Computed values

Q: What does HSE06 on r2SCAN+rVV10 geometries give for an unsupported (011) nanosheet comprising 8 cationic layers of m-HfO2 (P21/c) (in-plane cell optimized, areas taken as A0 (as cut), no surface passivation) (remark: not checked against measurements; the k-mesh can miss a band edge)?
A: The ionisation potential averaged over the two faces is 7.08 eV, the EA (average of both surfaces) is 1.69 eV and the calculated band-gap energy (counting any surface states) is 5.4 eV.

Task: estimate the one-shot HSE06 on r2SCAN+rVV10 orbitals and geometries result for a free-standing (110) film of 12 cation layers cut from monoclinic (P21/c) Hf0.5Zr0.5O2 (Hf and Zr in alternate planes, bare) (remark: this method missed its lab check; the k-mesh can miss a band edge).
Answer: ionisation energy I from bulk Ev at the face with higher E_vac 6.95 eV and bulk-based ionization potential (IP) of the surface with lower E_vac 6.84 eV

Task: estimate the r2SCAN+rVV10 result for a free-standing (100) slab of nonpolar orthorhombic (Pbcn) ZrO2 with 2 cation layers (indices in the a, b, c = 5.0, 5.6, 5.2 Å setting, adsorbate-free) (remark: not checked against measurements; the Pbcn crystal isn't quite a minimum; the film left that phase as it relaxed, and what it became depends on the search; the k-mesh can miss a band edge).
Answer: ionisation potential averaged over the two faces 6.93 eV, EA (average of both surfaces) 2.38 eV and calculated band-gap energy (counting any surface states) 4.5 eV

Q: What does one-shot HSE06 on r2SCAN+rVV10 orbitals and geometries give for an unsupported (-111) nanosheet comprising 6 cationic layers of m-ZrO2 (P21/c) (unpassivated, 44 Å² cell containing 2 Gd_Zr and 1 oxygen vacancy, dopants in the second cation layer from the surface) (remark: not checked against measurements; the k-mesh can miss a band edge; 4f levels left out)?
A: The ionization energy (IE) on the side nearer the dopant atoms is 7.12 eV, the IP (far surface) is 7.19 eV, the EEA at the dopant-side face is 2.30 eV, the EA (far face) is 2.36 eV and the calculated band-gap energy (counting any surface states) is 4.8 eV.